fluorinated monoclinic HfO2(001), with 7.6 bridging F per nm², after replacing 2.8 O per nm² by 2 F each, 1.05 nm² cell by r²SCAN+rVV10 (remark: a rebuilt layer, which a real surface needn't reach; the starting surface has a lower form) -> mean Bader charge (added F bonded to 1 Hf) -0.68 e, mean F-Hf bond length (added F bonded to 1 Hf) 1.893 Å
reorganized amorphous Al2O3 surface with fluorine after HF adsorption to a coverage of 3.6 nm⁻², surface unit cell of 1.11 nm² by r²SCAN+rVV10 (remark: a rebuilt layer, which a real surface needn't reach; one patch of a glass that a learned potential made) -> mean Bader charge (added F bonded to 1 Al) -0.88 e, mean F-Al bond length (added F bonded to 1 Al) 1.677 Å
α-cristobalite SiO2(101) with 4.9 Q3 silanols per nm² before adsorption, after taking up 2.5 HF per nm², surface unit cell of 1.63 nm² by r²SCAN+rVV10 -> mean Bader charge (added H bonded to 1 O) 0.63 e, mean H-O bond length (added H bonded to 1 O) 0.973 Å
partially I-substituted Si(100)-(2×1):H (one H per dimer atom, 0.8 H nm⁻² exchanged for I), surface unit cell of 1.18 nm² by r²SCAN+rVV10 -> mean Bader charge (added I bonded to 1 Si) -0.56 e, mean I-Si bond length (added I bonded to 1 Si) 2.480 Å
initially bare NiSi(010), in the setting Pnma, whose b is the shortest axis, after adsorbing 0.9 Br per nm², 1.13 nm² cell by r²SCAN+rVV10 (remark: the starting surface has a lower form) -> mean Bader charge (added Br bonded to 1 Si) -0.69 e, mean Br-Si bond length (added Br bonded to 1 Si) 2.266 Å
initially bare Ru(0001), after adsorbing 4.0 N per nm², 0.76 nm² cell by r²SCAN+rVV10 -> mean Bader charge (added N bonded to 3 Ru, in an hcp hollow) -0.92 e, mean N-Ru bond length (added N bonded to 3 Ru, in an hcp hollow) 1.924 Å
a rearranged form of amorphous Si3N4 with NH2 and NH, after replacing 2.6 NH2 per nm² by Br, 1.16 nm² cell by r²SCAN+rVV10 (remark: one patch of a glass that a learned potential made) -> mean Bader charge (added Br bonded to 1 Si) -0.73 e, mean Br-Si bond length (added Br bonded to 1 Si) 2.249 Å
initially clean Au(100) after adsorption of 0.7 Br atoms per nm², surface unit cell of 1.34 nm² by r²SCAN+rVV10 -> mean Bader charge (added Br bonded to 2 Au) -0.32 e, mean Br-Au bond length (added Br bonded to 2 Au) 2.599 Å